Computed values

## VIr2Zn (space group P4/mmm)
MACE-MPA-0 (machine-learned potential) results
lowest ω_opt(Γ) (< 0 if imaginary): 75.98 cm⁻¹

## Ga4TeSeS2 (space group Cm), +2% biaxial strain in the (100) plane
r2SCAN+D3(BJ) results
lowest ω_opt(Γ) (< 0 if imaginary): 60.33 cm⁻¹

## Cd8 S6 Se1 Te1 (space group R3m), [0001] axis strained by +2%, remaining dimensions unchanged
GGA-PBEsol results
lowest ω_opt(Γ) (< 0 if imaginary): 17.75 cm⁻¹

## TiWNbC3 (titanium tungsten niobium carbide) (space group P3m1)
SevenNet-l3i5 (machine-learned potential) results
lowest ω_opt(Γ) (< 0 if imaginary): 110.8 cm⁻¹

## Ga2AlP2As (space group Cm), -0.8% uniaxial strain along [100]
GGA-PBEsol results
lowest ω_opt(Γ) (< 0 if imaginary): 63.71 cm⁻¹
⟨ε∞⟩: 10.51
directionally averaged long-wavelength refractive index: 3.242

## CdZn2O3 (space group P3m1)
MACE-MPA-0 (machine-learned potential) results
lowest ω_opt(Γ) (< 0 if imaginary): 51.42 cm⁻¹

## CuHg2AlTe4 (copper mercury aluminum telluride) (space group I-4)
GGA-PBEsol results
lowest ω_opt(Γ) (< 0 if imaginary): 28.81 cm⁻¹
basal-plane (⊥ c) lattice thermal conductivity at room temperature: 1.827 W/m·K

## Ag2 Ga2 S3 Te1 (space group C2), under biaxial strain of +1.5% in the (001) plane
r²SCAN results
lowest ω_opt(Γ) (< 0 if imaginary): 29.40 cm⁻¹

## monoclinic wolframite-type copper tungstate, under biaxial strain of +3% in the (010) plane
GGA-PBEsol results
remark: not the ground state
lowest ω_opt(Γ) (< 0 if imaginary): 81.65 cm⁻¹

## PtNi7 intermetallic (space group Fm-3m)
HSE results
remark: doubtful
lowest ω_opt(Γ) (< 0 if imaginary): 117.9 cm⁻¹

## NaCl2 (sodium chloride) (space group C2/m)
BEEF-vdW results
lowest ω_opt(Γ) (< 0 if imaginary): 49.78 cm⁻¹

## MgZnPb2As4 (magnesium zinc lead arsenide) (space group I-4)
GGA-PBEsol results
lowest ω_opt(Γ) (< 0 if imaginary): 43.01 cm⁻¹